Calculations on HfZr₂Si₂ [P4/mbm, tetragonal] with r2SCAN yield a formation enthalpy of -0.91 eV per atom.
Calculations on Tl2GeO3 [Cmc21] with r2SCAN yield a mean atomic volume of 18.8 A^3/atom.
Calculations on CaPd₃Sb₂ [C2/m, monoclinic] with r2SCAN yield a modulus of rigidity of 29 GPa and a Young's modulus E of 79 GPa.
Calculations on KAgO [I4/mmm, tetragonal] with r²SCAN+rVV10 yield a net spin moment of 0.00 μ_B/atom.
Calculations on TaVO₄ [I4₁md, tetragonal] with r2SCAN yield a volumetric mass density of 7.42 g cm⁻³, an energy relative to competing phases of -35 meV/atom and a cohesive energy of the solid of 6.94 eV per atom.
With r2SCAN, we obtain for a (102̄) slab of FeCo₆Ga₃ [P2₁/m, monoclinic] a vacuum work function of 4.75 eV.
Calculations on CsPaO₃ [Pm3̄m, cubic] with r2SCAN yield a volumetric mass density of 7.87 g cm⁻³, an energy relative to competing phases of 5 meV/atom and a cohesive energy of the solid of 6.41 eV per atom.
Calculations on BaMn₃O₆ [Pnma, orthorhombic] with r2SCAN yield a net spin moment of 0.00 μ_B/atom.
Calculations on a (111) slab of W₃I₇ [P2₁/c, monoclinic] with r2SCAN yield a surface energy of 0.10 J/m2.
Calculations on YGaTeO₆ [P3̄1c, trigonal] with HSE06 yield a calculated band gap of 5.32 eV.
With HSE06, we obtain for Ga2Te3 [Imm2] a calculated minimum direct energy gap of 1.18 eV and a calculated Eg^SOC of 0.93 eV. Measurements on Ga2Te3 (sphalerite, F-43m) find a band gap of 1.35 eV (298 K).
With r2SCAN, we obtain for MgZr₂N₃ [C2/m, monoclinic] a modulus of rigidity of 154 GPa and a Young's modulus E of 375 GPa.
With r2SCAN, we obtain for Sn(SO₃)₂ [Pa3̄, cubic] (no spin) a volumetric mass density of 3.62 g cm⁻³ and a cohesive energy of the solid of 4.25 eV per atom.
With r2SCAN, we obtain for cubic VFeSb a volumetric mass density of 7.56 g cm⁻³, an energy relative to competing phases of 66 meV/atom, a cohesive energy of the solid of 4.09 eV per atom and a Fermi-level density of states of 0.22 per eV per atom.
With r2SCAN, we obtain for Pb₄Hf₃TiO₁₂ [Pm, monoclinic] a self-trapping energy EST of a hole of 0.11 eV and a self-trapped hole level depth of 1.10 eV.
Calculations on perovskite HoScO₃ with r2SCAN yield a volumetric mass density of 7.08 g cm⁻³ and an energy relative to competing phases of 21 meV/atom.
Calculations on Zn3TeS2 [Cc] with r2SCAN yield a mean atomic volume of 22.3 A^3/atom.
Calculations on keithconnite (Pd₂₀Te₇) with RPBE yield an E_ads(H) from RPBE of -0.41 eV, a RPBE Ead(CO) of -1.381 eV and an E_ads(H) − E_ads(CO) (RPBE) of 0.97 eV.
With r2SCAN, we obtain for YPS [Pnma] a mean atomic volume of 20.0 A^3/atom.
Calculations on Cs₂₄Pr₈ScSb₁₅O₄₈ [P3m1, trigonal] with r2SCAN yield a formation enthalpy of -2.12 eV per atom.
Calculations on the (112) surface of Pt5HgP [P4/mmm] with r2SCAN yield a vacuum work function of 5.25 eV.
With r²SCAN+rVV10, we obtain for MnPSe₃ [C2/m, monoclinic] a formation enthalpy of -0.50 eV per atom.
Calculations on Os₃PtAl₄ [P4/mmm, tetragonal] with r2SCAN yield a volumetric mass density of 13.29 g cm⁻³, an energy relative to competing phases of 42 meV/atom, a cohesive energy of the solid of 6.18 eV per atom and a Fermi-level density of states of 0.55 per eV per atom.
Calculations on cubic perovskite SrSnO₃ with r2SCAN yield a compression modulus of 167 GPa.